Calculated properties

With LAK, we obtain for C15 Al<sub>2</sub>Sc (Fd-3m) (remark: doubtful: it includes the strain energy of another functional's geometry) an E<sub>form</sub> of -0.54 eV atom⁻¹. Experiment gives it a formation enthalpy of -141.6 kJ/mol, or -0.4892 eV/atom (reaction calorimetry).
Calculations on Co2Pt2TiGe (P-6m2) with MACE-MPA-0 (machine-learned potential) yield an E<sub>form</sub> of -0.31 eV atom⁻¹.